Relaxed structures from a DFT study of the reaction SH* → S* + H* (decomposition of an adsorbed fragment; the group's H moves to a surface Ge atom that is bonded to its site, and its S atom bonds to a surface Ge atom that is two bonds from its site) at neighbouring atoms of two dimers in one row (Ge-SH and Ge-H) on otherwise clean Ge(001)-2×1

They can include metastable forms and reference structures, such as a clean host or a free molecule. Learned potentials proposed many of the starting structures, and made any amorphous part.

A slab (Ge112H36S), relaxed in r2SCAN+rVV10 with the first 64 atoms held:
149
Lattice="16.001 0 0 0 16.001 0 0 0 25" pbc="T T F"
H 2 0.829 6
H 6 0.829 6
H 10.001 0.829 6
H 14.001 0.829 6
H 2 3.171 6
H 6 3.171 6
H 10.001 3.171 6
H 14.001 3.171 6
H 2 4.829 6
H 6 4.829 6
H 10.001 4.829 6
H 14.001 4.829 6
H 2 7.171 6
H 6 7.171 6
H 10.001 7.171 6
H 14.001 7.171 6
H 2 8.83 6
H 6 8.83 6
H 10.001 8.83 6
H 14.001 8.83 6
H 2 11.172 6
H 6 11.172 6
H 10.001 11.172 6
H 14.001 11.172 6
H 2 12.83 6
H 6 12.83 6
H 10.001 12.83 6
H 14.001 12.83 6
H 2 15.172 6
H 6 15.172 6
H 10.001 15.172 6
H 14.001 15.172 6
Ge 2 2 7
Ge 6 2 7
Ge 10.001 2 7
Ge 14.001 2 7
Ge 2 6 7
Ge 6 6 7
Ge 10.001 6 7
Ge 14.001 6 7
Ge 2 10.001 7
Ge 6 10.001 7
Ge 10.001 10.001 7
Ge 14.001 10.001 7
Ge 2 14.001 7
Ge 6 14.001 7
Ge 10.001 14.001 7
Ge 14.001 14.001 7
Ge 0 2 8.414
Ge 4 2 8.414
Ge 8.001 2 8.414
Ge 12.001 2 8.414
Ge 0 6 8.414
Ge 4 6 8.414
Ge 8.001 6 8.414
Ge 12.001 6 8.414
Ge 0 10.001 8.414
Ge 4 10.001 8.414
Ge 8.001 10.001 8.414
Ge 12.001 10.001 8.414
Ge 0 14.001 8.414
Ge 4 14.001 8.414
Ge 8.001 14.001 8.414
Ge 12.001 14.001 8.414
Ge 4.056 0.005 9.831
Ge 7.981 0.004 9.831
Ge 15.964 0.001 9.833
Ge 4.009 3.99 9.816
Ge 7.956 3.996 9.815
Ge 12.05 3.978 9.8
Ge 15.951 3.996 9.819
Ge 4.048 8.011 9.809
Ge 7.985 8.005 9.811
Ge 12.079 8.02 9.801
Ge 15.991 8.004 9.824
Ge 4.02 11.996 9.839
Ge 7.953 11.996 9.836
Ge 11.993 11.99 9.844
Ge 15.931 12.001 9.826
Ge 12.023 0.011 9.852
Ge 10.012 3.938 11.094
Ge 1.975 3.998 11.148
Ge 2.033 8 11.148
Ge 10.045 8.053 11.089
Ge 1.963 12.001 11.146
Ge 2.018 15.999 11.144
Ge 9.984 0.025 11.209
Ge 9.956 11.961 11.207
Ge 6.031 0.01 11.342
Ge 5.974 3.975 11.297
Ge 13.993 3.983 11.321
Ge 6.011 8.032 11.292
Ge 14.033 8.013 11.321
Ge 5.993 11.989 11.35
Ge 13.963 12.008 11.337
Ge 14.002 0.003 11.35
Ge 10.168 5.996 12.3
Ge 1.987 1.996 12.535
Ge 2.035 5.999 12.538
Ge 1.988 10 12.537
Ge 1.992 14.001 12.537
Ge 10.018 13.996 12.539
Ge 9.968 2.037 12.632
Ge 9.952 9.941 12.611
Ge 5.957 6.004 12.677
Ge 14.058 5.999 12.748
Ge 6 2.016 12.825
Ge 13.971 2.003 12.82
Ge 6.007 9.985 12.832
Ge 13.989 10.003 12.795
Ge 5.986 14.004 12.794
Ge 13.971 14.003 12.816
Ge 8.194 6.021 13.626
Ge 11.942 5.995 13.996
Ge 3.897 1.875 14.127
Ge 0.075 2.14 14.133
Ge 0.115 5.879 14.12
Ge 3.95 6.137 14.144
Ge 3.899 9.873 14.13
Ge 11.882 9.992 14.108
Ge 0.075 10.136 14.136
Ge 0.075 13.879 14.129
Ge 8.096 13.971 14.097
Ge 3.902 14.137 14.138
Ge 11.868 14.089 14.145
Ge 11.87 1.935 14.173
Ge 8.031 2.163 14.304
Ge 8.07 9.904 14.259
Ge 0.975 0.008 14.918
Ge 3.024 4.011 14.917
Ge 0.995 8.011 14.917
Ge 3.004 12.005 14.92
Ge 9.074 0.042 15
Ge 11.32 4.041 15.316
Ge 8.844 4.407 15.298
Ge 8.804 7.657 15.295
Ge 11.29 7.943 15.313
Ge 11.281 12.021 15.344
Ge 8.785 11.984 15.392
Ge 3.368 0.01 15.749
Ge 11.448 0.001 15.738
Ge 0.631 4.012 15.743
Ge 0.615 12.01 15.744
Ge 3.388 8.009 15.754
H 11.806 4.16 16.769
H 11.806 7.861 16.758
H 11.792 11.992 16.796
H 8.261 12.077 16.835
S 8.35 6.021 16.915

A slab (Ge112H34S), relaxed in r2SCAN+rVV10 with the first 64 atoms held:
147
Lattice="16.001 0 0 0 16.001 0 0 0 25" pbc="T T F"
H 2 0.829 6
H 6 0.829 6
H 10.001 0.829 6
H 14.001 0.829 6
H 2 3.171 6
H 6 3.171 6
H 10.001 3.171 6
H 14.001 3.171 6
H 2 4.829 6
H 6 4.829 6
H 10.001 4.829 6
H 14.001 4.829 6
H 2 7.171 6
H 6 7.171 6
H 10.001 7.171 6
H 14.001 7.171 6
H 2 8.83 6
H 6 8.83 6
H 10.001 8.83 6
H 14.001 8.83 6
H 2 11.172 6
H 6 11.172 6
H 10.001 11.172 6
H 14.001 11.172 6
H 2 12.83 6
H 6 12.83 6
H 10.001 12.83 6
H 14.001 12.83 6
H 2 15.172 6
H 6 15.172 6
H 10.001 15.172 6
H 14.001 15.172 6
Ge 2 2 7
Ge 6 2 7
Ge 10.001 2 7
Ge 14.001 2 7
Ge 2 6 7
Ge 6 6 7
Ge 10.001 6 7
Ge 14.001 6 7
Ge 2 10.001 7
Ge 6 10.001 7
Ge 10.001 10.001 7
Ge 14.001 10.001 7
Ge 2 14.001 7
Ge 6 14.001 7
Ge 10.001 14.001 7
Ge 14.001 14.001 7
Ge 0 2 8.414
Ge 4 2 8.414
Ge 8.001 2 8.414
Ge 12.001 2 8.414
Ge 0 6 8.414
Ge 4 6 8.414
Ge 8.001 6 8.414
Ge 12.001 6 8.414
Ge 0 10.001 8.414
Ge 4 10.001 8.414
Ge 8.001 10.001 8.414
Ge 12.001 10.001 8.414
Ge 0 14.001 8.414
Ge 4 14.001 8.414
Ge 8.001 14.001 8.414
Ge 12.001 14.001 8.414
Ge 4.058 0.007 9.828
Ge 7.99 -0.001 9.844
Ge 15.97 0.004 9.83
Ge 4.005 3.991 9.818
Ge 7.951 3.996 9.815
Ge 12.044 3.977 9.806
Ge 15.942 3.998 9.821
Ge 4.05 8.008 9.808
Ge 7.987 8.006 9.819
Ge 12.081 8.02 9.803
Ge 15.993 8 9.823
Ge 4.02 11.997 9.834
Ge 7.941 11.998 9.83
Ge 11.999 11.991 9.838
Ge 15.939 12.002 9.82
Ge 12.027 0.01 9.855
Ge 2.021 0.004 11.142
Ge 10 3.931 11.096
Ge 1.967 4 11.148
Ge 2.034 7.996 11.147
Ge 10.055 8.021 11.103
Ge 1.968 12.002 11.144
Ge 10.002 0.047 11.237
Ge 9.954 11.955 11.185
Ge 6.028 0.025 11.34
Ge 14.009 0.036 11.344
Ge 5.969 3.973 11.298
Ge 13.988 3.988 11.329
Ge 6.01 8.018 11.297
Ge 14.034 7.986 11.32
Ge 13.971 12.011 11.324
Ge 5.985 11.992 11.35
Ge 10.179 5.97 12.332
Ge 1.985 1.998 12.539
Ge 2.028 5.999 12.543
Ge 1.988 10.001 12.53
Ge 1.993 14.003 12.528
Ge 9.975 13.968 12.549
Ge 9.918 9.951 12.596
Ge 9.98 2.056 12.675
Ge 5.963 5.993 12.693
Ge 6.016 2.022 12.833
Ge 13.937 2.019 12.84
Ge 14.01 5.992 12.781
Ge 5.986 9.982 12.82
Ge 14.025 9.996 12.759
Ge 5.962 14.017 12.782
Ge 14.013 14.019 12.779
Ge 8.198 6.003 13.649
Ge 3.902 1.88 14.121
Ge 0.06 2.151 14.127
Ge 11.912 5.846 14.078
Ge 0.096 5.872 14.116
Ge 3.946 6.132 14.146
Ge 3.89 9.87 14.132
Ge 11.926 9.921 14.066
Ge 0.084 10.127 14.132
Ge 0.088 13.891 14.125
Ge 8.052 14.04 14.108
Ge 3.891 14.143 14.139
Ge 11.93 14.203 14.121
Ge 11.86 2.116 14.232
Ge 8.024 2.26 14.342
Ge 8.038 9.893 14.25
Ge 0.974 0.029 14.914
Ge 3.017 4.008 14.921
Ge 0.99 7.995 14.916
Ge 2.998 12.006 14.916
Ge 9.048 0.124 14.981
Ge 11.185 12.052 14.953
Ge 8.79 7.675 15.288
Ge 11.276 7.893 15.287
Ge 8.708 12.011 15.336
Ge 9.004 4.473 15.37
Ge 3.365 0.019 15.747
Ge 11.424 0.09 15.699
Ge 0.624 4.013 15.743
Ge 0.603 12.011 15.737
Ge 11.514 4.072 15.814
Ge 3.382 8.004 15.754
H 11.792 7.938 16.733
H 8.425 12.074 16.846
S 8.339 6.117 16.939

A slab (Ge112H34S), relaxed in r2SCAN+rVV10 with the first 64 atoms held:
147
Lattice="16.001 0 0 0 16.001 0 0 0 25" pbc="T T F"
H 2 0.829 6
H 6 0.829 6
H 10.001 0.829 6
H 14.001 0.829 6
H 2 3.171 6
H 6 3.171 6
H 10.001 3.171 6
H 14.001 3.171 6
H 2 4.829 6
H 6 4.829 6
H 10.001 4.829 6
H 14.001 4.829 6
H 2 7.171 6
H 6 7.171 6
H 10.001 7.171 6
H 14.001 7.171 6
H 2 8.83 6
H 6 8.83 6
H 10.001 8.83 6
H 14.001 8.83 6
H 2 11.172 6
H 6 11.172 6
H 10.001 11.172 6
H 14.001 11.172 6
H 2 12.83 6
H 6 12.83 6
H 10.001 12.83 6
H 14.001 12.83 6
H 2 15.172 6
H 6 15.172 6
H 10.001 15.172 6
H 14.001 15.172 6
Ge 2 2 7
Ge 6 2 7
Ge 10.001 2 7
Ge 14.001 2 7
Ge 2 6 7
Ge 6 6 7
Ge 10.001 6 7
Ge 14.001 6 7
Ge 2 10.001 7
Ge 6 10.001 7
Ge 10.001 10.001 7
Ge 14.001 10.001 7
Ge 2 14.001 7
Ge 6 14.001 7
Ge 10.001 14.001 7
Ge 14.001 14.001 7
Ge 0 2 8.414
Ge 4 2 8.414
Ge 8.001 2 8.414
Ge 12.001 2 8.414
Ge 0 6 8.414
Ge 4 6 8.414
Ge 8.001 6 8.414
Ge 12.001 6 8.414
Ge 0 10.001 8.414
Ge 4 10.001 8.414
Ge 8.001 10.001 8.414
Ge 12.001 10.001 8.414
Ge 0 14.001 8.414
Ge 4 14.001 8.414
Ge 8.001 14.001 8.414
Ge 12.001 14.001 8.414
Ge 4.057 0.005 9.83
Ge 7.984 0.005 9.836
Ge 15.968 0 9.831
Ge 4.01 3.99 9.815
Ge 7.953 3.996 9.816
Ge 12.052 3.977 9.8
Ge 15.952 3.996 9.818
Ge 4.046 8.011 9.806
Ge 7.983 8.005 9.811
Ge 12.077 8.021 9.802
Ge 15.991 8.003 9.823
Ge 4.021 11.996 9.839
Ge 7.951 11.997 9.836
Ge 11.994 11.991 9.844
Ge 15.932 12.001 9.824
Ge 12.021 0.011 9.856
Ge 10.013 3.94 11.093
Ge 1.976 3.998 11.148
Ge 2.032 8 11.147
Ge 10.043 8.057 11.093
Ge 1.964 12.001 11.145
Ge 2.02 15.999 11.143
Ge 9.988 0.029 11.227
Ge 9.956 11.961 11.206
Ge 6.029 0.011 11.341
Ge 14.006 0.001 11.346
Ge 5.972 3.973 11.299
Ge 13.995 3.984 11.321
Ge 6.006 8.032 11.288
Ge 14.033 8.01 11.319
Ge 13.965 12.006 11.334
Ge 5.991 11.989 11.352
Ge 10.162 5.995 12.299
Ge 1.988 1.996 12.534
Ge 2.033 5.999 12.538
Ge 1.987 10 12.536
Ge 1.992 14.001 12.536
Ge 9.941 9.952 12.616
Ge 10.007 13.985 12.551
Ge 9.957 2.061 12.653
Ge 5.951 6.006 12.675
Ge 6.001 2.014 12.827
Ge 13.981 2.001 12.815
Ge 14.053 5.998 12.75
Ge 6.003 9.982 12.831
Ge 13.993 10.001 12.79
Ge 5.982 14.007 12.793
Ge 13.979 14.001 12.811
Ge 8.184 6.026 13.622
Ge 11.942 5.97 14.003
Ge 3.897 1.874 14.125
Ge 0.079 2.138 14.132
Ge 0.113 5.876 14.118
Ge 3.947 6.137 14.144
Ge 3.897 9.872 14.129
Ge 11.891 9.989 14.106
Ge 0.076 10.133 14.134
Ge 0.077 13.876 14.129
Ge 8.083 13.974 14.11
Ge 3.901 14.137 14.138
Ge 11.882 14.08 14.143
Ge 11.89 1.932 14.174
Ge 8.018 2.179 14.324
Ge 8.059 9.902 14.264
Ge 0.975 0.006 14.919
Ge 3.023 4.01 14.916
Ge 0.993 8.008 14.916
Ge 3.004 12.004 14.92
Ge 9.071 0.05 14.984
Ge 8.856 4.424 15.303
Ge 8.805 7.66 15.289
Ge 11.292 7.935 15.297
Ge 11.346 4.029 15.372
Ge 8.782 11.981 15.397
Ge 11.292 12.014 15.363
Ge 3.367 0.01 15.749
Ge 0.63 4.011 15.743
Ge 0.614 12.007 15.744
Ge 11.444 15.997 15.713
Ge 3.385 8.009 15.753
H 11.807 7.868 16.743
H 8.245 12.07 16.836
S 8.343 6.039 16.914

A slab (Ge112H34S), relaxed in r2SCAN+rVV10 with the first 64 atoms held:
147
Lattice="16.001 0 0 0 16.001 0 0 0 25" pbc="T T F"
H 2 0.829 6
H 6 0.829 6
H 10.001 0.829 6
H 14.001 0.829 6
H 2 3.171 6
H 6 3.171 6
H 10.001 3.171 6
H 14.001 3.171 6
H 2 4.829 6
H 6 4.829 6
H 10.001 4.829 6
H 14.001 4.829 6
H 2 7.171 6
H 6 7.171 6
H 10.001 7.171 6
H 14.001 7.171 6
H 2 8.83 6
H 6 8.83 6
H 10.001 8.83 6
H 14.001 8.83 6
H 2 11.172 6
H 6 11.172 6
H 10.001 11.172 6
H 14.001 11.172 6
H 2 12.83 6
H 6 12.83 6
H 10.001 12.83 6
H 14.001 12.83 6
H 2 15.172 6
H 6 15.172 6
H 10.001 15.172 6
H 14.001 15.172 6
Ge 2 2 7
Ge 6 2 7
Ge 10.001 2 7
Ge 14.001 2 7
Ge 2 6 7
Ge 6 6 7
Ge 10.001 6 7
Ge 14.001 6 7
Ge 2 10.001 7
Ge 6 10.001 7
Ge 10.001 10.001 7
Ge 14.001 10.001 7
Ge 2 14.001 7
Ge 6 14.001 7
Ge 10.001 14.001 7
Ge 14.001 14.001 7
Ge 0 2 8.414
Ge 4 2 8.414
Ge 8.001 2 8.414
Ge 12.001 2 8.414
Ge 0 6 8.414
Ge 4 6 8.414
Ge 8.001 6 8.414
Ge 12.001 6 8.414
Ge 0 10.001 8.414
Ge 4 10.001 8.414
Ge 8.001 10.001 8.414
Ge 12.001 10.001 8.414
Ge 0 14.001 8.414
Ge 4 14.001 8.414
Ge 8.001 14.001 8.414
Ge 12.001 14.001 8.414
Ge 4.048 0 9.817
Ge 7.972 0.001 9.817
Ge 12.052 0 9.824
Ge 15.974 0 9.828
Ge 4.012 4.002 9.82
Ge 7.958 3.989 9.829
Ge 12.03 3.988 9.823
Ge 15.955 4.002 9.809
Ge 4.06 8.001 9.826
Ge 8.001 8.001 9.838
Ge 12.03 8 9.845
Ge 15.968 8.001 9.839
Ge 4.013 12 9.821
Ge 7.956 12.01 9.825
Ge 12.03 12.011 9.819
Ge 15.955 11.999 9.81
Ge 2.02 0.001 11.143
Ge 1.973 4.005 11.146
Ge 2.027 8.002 11.144
Ge 1.972 11.997 11.145
Ge 9.994 11.976 11.144
Ge 10.01 15.995 11.137
Ge 9.995 4.017 11.155
Ge 10.015 7.999 11.211
Ge 6.015 0 11.316
Ge 14.01 0.001 11.339
Ge 5.976 4.017 11.31
Ge 14.001 4.017 11.305
Ge 6.033 8.002 11.327
Ge 5.977 11.988 11.31
Ge 14 11.986 11.304
Ge 13.997 8.003 11.35
Ge 2 2.001 12.529
Ge 10.017 1.96 12.549
Ge 1.997 6.004 12.538
Ge 1.998 9.999 12.539
Ge 1.998 14.002 12.529
Ge 10.014 14.018 12.528
Ge 10.019 5.978 12.572
Ge 10.018 10.023 12.569
Ge 5.955 2.015 12.757
Ge 14.025 2.024 12.767
Ge 6.001 5.998 12.79
Ge 13.977 5.989 12.8
Ge 6.002 10.007 12.79
Ge 13.975 10.016 12.8
Ge 5.958 13.99 12.759
Ge 14.021 13.98 12.767
Ge 3.898 1.881 14.13
Ge 0.092 2.14 14.124
Ge 8.042 2.14 14.077
Ge 11.957 2.238 14.115
Ge 11.899 5.828 14.145
Ge 0.076 5.87 14.121
Ge 8.104 5.911 14.103
Ge 3.915 6.138 14.13
Ge 3.916 9.868 14.129
Ge 0.074 10.131 14.12
Ge 8.105 10.102 14.102
Ge 11.895 10.192 14.145
Ge 11.943 13.784 14.098
Ge 0.089 13.86 14.125
Ge 8.053 13.878 14.066
Ge 3.898 14.124 14.13
Ge 8.846 0.011 14.847
Ge 11.321 0.012 14.832
Ge 0.974 -0.001 14.903
Ge 3.008 4.016 14.918
Ge 0.975 8.001 14.911
Ge 3.007 11.99 14.917
Ge 8.826 8.006 15.105
Ge 11.284 8.009 15.08
Ge 8.892 4.009 15.437
Ge 8.892 12.009 15.434
Ge 3.368 0.002 15.738
Ge 0.617 4.007 15.744
Ge 3.369 8.004 15.746
Ge 0.617 11.992 15.743
Ge 11.43 4.01 15.825
Ge 11.43 12.016 15.823
H 8.106 3.933 16.762
H 8.103 12.078 16.757
S 10.043 7.998 17.005

A slab (Ge112H34S), relaxed in r2SCAN+rVV10 with the first 64 atoms held:
147
Lattice="16.001 0 0 0 16.001 0 0 0 25" pbc="T T F"
H 2 0.829 6
H 6 0.829 6
H 10.001 0.829 6
H 14.001 0.829 6
H 2 3.171 6
H 6 3.171 6
H 10.001 3.171 6
H 14.001 3.171 6
H 2 4.829 6
H 6 4.829 6
H 10.001 4.829 6
H 14.001 4.829 6
H 2 7.171 6
H 6 7.171 6
H 10.001 7.171 6
H 14.001 7.171 6
H 2 8.83 6
H 6 8.83 6
H 10.001 8.83 6
H 14.001 8.83 6
H 2 11.172 6
H 6 11.172 6
H 10.001 11.172 6
H 14.001 11.172 6
H 2 12.83 6
H 6 12.83 6
H 10.001 12.83 6
H 14.001 12.83 6
H 2 15.172 6
H 6 15.172 6
H 10.001 15.172 6
H 14.001 15.172 6
Ge 2 2 7
Ge 6 2 7
Ge 10.001 2 7
Ge 14.001 2 7
Ge 2 6 7
Ge 6 6 7
Ge 10.001 6 7
Ge 14.001 6 7
Ge 2 10.001 7
Ge 6 10.001 7
Ge 10.001 10.001 7
Ge 14.001 10.001 7
Ge 2 14.001 7
Ge 6 14.001 7
Ge 10.001 14.001 7
Ge 14.001 14.001 7
Ge 0 2 8.414
Ge 4 2 8.414
Ge 8.001 2 8.414
Ge 12.001 2 8.414
Ge 0 6 8.414
Ge 4 6 8.414
Ge 8.001 6 8.414
Ge 12.001 6 8.414
Ge 0 10.001 8.414
Ge 4 10.001 8.414
Ge 8.001 10.001 8.414
Ge 12.001 10.001 8.414
Ge 0 14.001 8.414
Ge 4 14.001 8.414
Ge 8.001 14.001 8.414
Ge 12.001 14.001 8.414
Ge 4.067 0 9.824
Ge 8 0.004 9.831
Ge 12.061 0.001 9.833
Ge 4.011 3.995 9.816
Ge 7.952 4.003 9.829
Ge 12.013 4.006 9.83
Ge 15.952 3.994 9.81
Ge 4.053 8 9.818
Ge 7.978 8 9.815
Ge 12.055 8 9.826
Ge 15.982 8.002 9.822
Ge 4.006 12.005 9.819
Ge 7.962 11.997 9.827
Ge 12.013 11.996 9.835
Ge 15.94 12.005 9.816
Ge 15.981 15.999 9.831
Ge 1.973 3.995 11.141
Ge 2.026 8.002 11.141
Ge 10.01 8.026 11.145
Ge 1.965 12.005 11.143
Ge 2.034 15.998 11.141
Ge 9.975 4.024 11.181
Ge 9.975 11.997 11.186
Ge 10.037 15.993 11.172
Ge 6.038 -0.001 11.327
Ge 5.968 3.973 11.308
Ge 13.991 3.974 11.301
Ge 6.024 7.997 11.314
Ge 14.023 8.016 11.327
Ge 5.973 12.022 11.297
Ge 13.985 12.026 11.319
Ge 14.025 15.977 11.345
Ge 2.007 1.997 12.532
Ge 2.001 5.999 12.523
Ge 2.001 10.002 12.53
Ge 2.001 14.003 12.538
Ge 10.011 2.015 12.558
Ge 10.008 6.063 12.561
Ge 10.055 9.971 12.575
Ge 10.06 13.999 12.564
Ge 5.971 5.971 12.743
Ge 14.046 5.976 12.728
Ge 5.972 10.025 12.734
Ge 6.011 1.991 12.799
Ge 14.016 1.99 12.784
Ge 13.999 10.029 12.768
Ge 6.008 14 12.786
Ge 13.951 13.994 12.834
Ge 11.946 1.819 14.148
Ge 3.92 1.863 14.129
Ge 0.098 2.117 14.126
Ge 8.038 5.777 14.095
Ge 0.096 5.862 14.12
Ge 11.974 5.99 14.059
Ge 3.911 6.12 14.111
Ge 3.916 9.882 14.115
Ge 0.081 10.138 14.116
Ge 8.056 10.152 14.061
Ge 11.937 10.181 14.128
Ge 0.073 13.863 14.121
Ge 8.108 13.931 14.111
Ge 3.921 14.132 14.128
Ge 8.099 2.115 14.151
Ge 11.872 13.93 14.199
Ge 9.064 0.009 14.933
Ge 11.012 3.916 14.948
Ge 3.016 3.991 14.909
Ge 0.984 8.005 14.893
Ge 3.014 12.007 14.913
Ge 0.988 15.982 14.914
Ge 8.433 7.974 15.024
Ge 11.884 8.06 15.372
Ge 8.939 12.012 15.435
Ge 0.626 3.992 15.738
Ge 3.385 7.999 15.721
Ge 0.623 11.999 15.739
Ge 11.436 15.92 15.708
Ge 3.381 15.997 15.744
Ge 8.623 3.986 15.77
Ge 11.478 12.011 15.794
H 12.933 7.984 16.502
S 9.968 7.958 16.608
H 8.124 11.987 16.746

A slab (Ge112H36S), relaxed in r2SCAN+rVV10 with the first 64 atoms held:
149
Lattice="16.001 0 0 0 16.001 0 0 0 25" pbc="T T F"
H 2 0.829 6
H 6 0.829 6
H 10.001 0.829 6
H 14.001 0.829 6
H 2 3.171 6
H 6 3.171 6
H 10.001 3.171 6
H 14.001 3.171 6
H 2 4.829 6
H 6 4.829 6
H 10.001 4.829 6
H 14.001 4.829 6
H 2 7.171 6
H 6 7.171 6
H 10.001 7.171 6
H 14.001 7.171 6
H 2 8.83 6
H 6 8.83 6
H 10.001 8.83 6
H 14.001 8.83 6
H 2 11.172 6
H 6 11.172 6
H 10.001 11.172 6
H 14.001 11.172 6
H 2 12.83 6
H 6 12.83 6
H 10.001 12.83 6
H 14.001 12.83 6
H 2 15.172 6
H 6 15.172 6
H 10.001 15.172 6
H 14.001 15.172 6
Ge 2 2 7
Ge 6 2 7
Ge 10.001 2 7
Ge 14.001 2 7
Ge 2 6 7
Ge 6 6 7
Ge 10.001 6 7
Ge 14.001 6 7
Ge 2 10.001 7
Ge 6 10.001 7
Ge 10.001 10.001 7
Ge 14.001 10.001 7
Ge 2 14.001 7
Ge 6 14.001 7
Ge 10.001 14.001 7
Ge 14.001 14.001 7
Ge 0 2 8.414
Ge 4 2 8.414
Ge 8.001 2 8.414
Ge 12.001 2 8.414
Ge 0 6 8.414
Ge 4 6 8.414
Ge 8.001 6 8.414
Ge 12.001 6 8.414
Ge 0 10.001 8.414
Ge 4 10.001 8.414
Ge 8.001 10.001 8.414
Ge 12.001 10.001 8.414
Ge 0 14.001 8.414
Ge 4 14.001 8.414
Ge 8.001 14.001 8.414
Ge 12.001 14.001 8.414
Ge 4.052 0 9.82
Ge 7.984 0 9.816
Ge 12.051 0 9.826
Ge 15.975 0 9.83
Ge 4.016 3.999 9.826
Ge 7.954 3.998 9.818
Ge 12.023 3.995 9.814
Ge 15.944 3.998 9.82
Ge 4.059 8 9.826
Ge 7.994 8.001 9.83
Ge 12.031 8 9.837
Ge 15.976 8.001 9.832
Ge 4.016 12.002 9.826
Ge 7.954 12.004 9.818
Ge 12.023 12.005 9.814
Ge 15.944 12.003 9.82
Ge 2.025 0.001 11.144
Ge 10.014 0 11.145
Ge 1.971 3.999 11.147
Ge 9.988 3.993 11.132
Ge 2.026 8.001 11.146
Ge 1.97 12.001 11.147
Ge 9.987 12.007 11.131
Ge 10.01 8.001 11.194
Ge 6.025 -0.001 11.312
Ge 14.016 0 11.34
Ge 5.985 3.999 11.318
Ge 13.98 3.986 11.32
Ge 6.032 8 11.329
Ge 14.005 8.001 11.335
Ge 5.985 12.001 11.318
Ge 13.979 12.016 11.32
Ge 2 1.999 12.537
Ge 10.04 1.996 12.51
Ge 2 6.001 12.535
Ge 10.004 5.97 12.531
Ge 2 10.001 12.537
Ge 10.005 10.031 12.531
Ge 2 14.003 12.534
Ge 10.04 14.005 12.51
Ge 5.988 1.996 12.774
Ge 13.985 1.998 12.804
Ge 5.99 5.99 12.787
Ge 14.012 5.985 12.779
Ge 5.992 10.011 12.786
Ge 14.012 10.016 12.778
Ge 5.986 14.005 12.775
Ge 13.986 14.003 12.806
Ge 3.913 1.87 14.134
Ge 11.88 1.898 14.123
Ge 8.104 2.027 14.068
Ge 0.082 2.128 14.128
Ge 0.088 5.865 14.131
Ge 8.103 5.922 14.084
Ge 11.91 5.915 14.08
Ge 3.911 6.131 14.133
Ge 3.912 9.871 14.133
Ge 0.087 10.134 14.131
Ge 8.103 10.078 14.083
Ge 11.91 10.087 14.081
Ge 0.084 13.871 14.127
Ge 8.103 13.972 14.068
Ge 3.911 14.133 14.133
Ge 11.88 14.103 14.123
Ge 0.984 0 14.916
Ge 3.012 4.001 14.918
Ge 0.981 7.999 14.915
Ge 3.013 12.001 14.917
Ge 9.113 15.999 14.951
Ge 8.797 8 15.142
Ge 11.231 8.001 15.14
Ge 11.287 3.931 15.357
Ge 8.8 3.972 15.378
Ge 8.8 12.027 15.378
Ge 11.286 12.071 15.357
Ge 3.377 0.001 15.749
Ge 11.484 0 15.732
Ge 0.623 3.994 15.745
Ge 3.375 8.001 15.748
Ge 0.624 12.004 15.744
H 8.222 3.943 16.8
H 11.799 3.971 16.804
H 11.798 12.033 16.805
H 8.221 12.055 16.799
S 10.012 8.001 17.058
